perfect crystal of fcc Cu, uniaxial extension normal to (-1-15), 0 K, transverse dimensions held constant, no shearing, minimal periodic cell forbids slip, + = tension; r2SCAN meta-GGA; normal stress (at 0% strain): 0.0 GPa; normal stress (at 3% strain): 5.5 GPa; normal stress (at 6% strain): 10.2 GPa; normal stress (at 9% strain): 14.2 GPa; normal stress (at 12% strain): 17.2 GPa; normal stress (at 15% strain): 19.8 GPa